First-principles data

According to rVV10, SrGe2P2 (space group R-3m) has a bulk modulus of 46 GPa.

According to LAK, the neutral Ag vacancy (V_Ag) in NaAg3HfS4 (space group P-43m) (36 atoms per supercell, pure elements as reference) (remark: doubtful: it includes the strain energy of another functional's geometry) has a formation energy of 1.26 eV.

At the PBEsol+D3(BJ) level, an atomically thin sheet of InSiTe3 (space group P-31m) (number of layers: 1) shows an ionization energy of 5.10 eV.

According to r2SCAN, a neutral Ni-on-Ru antisite (Ni_Ru) in Ru2CoNi (space group P-6m2) (36 atoms per supercell, pure elements as reference) has a formation energy of -0.16 eV.

At the PBEsol level, InSn (space group I41/amd) (remark: doubtful) shows a density of states within about 0.2 eV of the Fermi level of 0.465 states/eV per atom.

According to r2SCAN, a (110)-oriented Ag2Cu3F8 surface (space group C2/m) (15.3 Å slab) has a largest spin moment on one atom of 0.773 μB.

At the rev-vdW-DF2 level, a (11-20) film of LaTaSi3 (about 9 Å thick (on the ordered crystal's own axes)) shows a density of states within about 0.2 eV of the Fermi level of 0.686 states/eV per atom.

At the r2SCAN level, Y2Al3Si2 (space group C2/m) shows a formation energy of -0.59 eV/atom.

According to SCAN+rVV10, Pd6AgAlGa (space group Fmm2) has a density of states within about 0.4 eV of the Fermi level of 0.350 states/eV per atom and an energy of mixing from Pd6AgAl2 and Pd6AgGa2 in the Fmmm structure of 1.207 meV/atom.

At the SG4 level, Pb at the Mg position (Pb_Mg) in MgRh2 (space group Fd-3m) (x_Pb = 12.5%) shows a density of states within about 0.4 eV of the Fermi level of 1.107 states/eV per atom.

At the rVV10 level, the (10-10) surface of HgBi2 (space group P-3m1) (3.9 Å film) (remark: doubtful: it includes the strain energy of another functional's geometry) shows a surface energy of 0.46 J/m2.

At the HSE06 level, the neutral Hf vacancy (V_Hf) (site 2 of 2) in Cu4Hf3Sn4 (space group I-42m) (33 atoms per supercell, pure elements as reference) (remark: doubtful: it includes the strain energy of another functional's geometry) shows a formation energy of 2.86 eV.

At the PBEsol level, Re at the vanadium position (Re_V) in CaV2O6 (calcium metavanadate) (space group C2/m) (x_Re = 16.7%) (remark: doubtful: the cell isn't fully relaxed) shows a calculated widest gap near the Fermi level of 2.456 eV and a calculated gap between filled and empty levels of 0.000 eV.

At the Stillinger-Weber (force field) level, Cd2Zn8Se3S5Te2 (space group C2) shows a bulk modulus of 78 GPa.

According to PBEsol+D3, a (001) slab of HgSe (mercury selenide) (space group Pmmn) (6.4 Å slab) has an electron affinity of 4.46 eV.

At the PBEsol+DMFT level, As at the Ge position (As_Ge) in Fe13Ge3 (space group Pm-3m) (substitution level 1/6) shows a largest lasting moment of a d shell in the paramagnet of 2.425 μB and a largest instantaneous moment of a d shell of 2.652 μB.

At the HISS level, a (110)-oriented Zr3Fe2Ir surface (space group P4/mmm) (9.0 Å slab) (remark: doubtful) shows a work function of 4.10 eV.

At the PBEsol level, neutral Li in an interstitial position (Li_i) in TaMo2Si2C5 (space group P3m1) (40 atoms per supercell, pure elements as reference) shows a formation energy of -0.05 eV.

According to TASK, Ag2Al2SO3 (space group C2) has a hole mass (harmonic mean over directions) of 2.020 m_e.

At the PBEsol level, Zn at the Ga position (Zn_Ga) in Ca4Ag2InGa (space group R-3m) (substitution level 1/4) shows a substitution energy of 0.47 eV.

According to HSE06, Nb at the Cu position (Nb_Cu) in Sr2CuO3 (distrontium cuprate) (space group Immm) (substitution level 1/5) has a density of states within about 0.4 eV of the Fermi level of 0.111 states/eV per atom.

According to GW (G₀W₀@PBE), Al at the Ga position (Al_Ga) (site 1 of 2) in Ga2B3N5 (space group Cm) (substitution level 1/6) has a calculated widest gap near the Fermi level of 4.084 eV and a calculated gap between filled and empty levels of 4.084 eV.

According to HSE06, SrHfO3 (strontium hafnate) (space group Cmcm) has a calculated widest gap near the Fermi level of 5.528 eV and a calculated gap between filled and empty levels of 5.528 eV. As measured, SrHfO3 (cubic perovskite, Pm-3m) has a band gap of 6.1 eV.

At the r2SCAN level, VWSn (space group I4/mmm) (remark: without LO-TO splitting) shows a highest zone-center phonon frequency of 303 cm-1.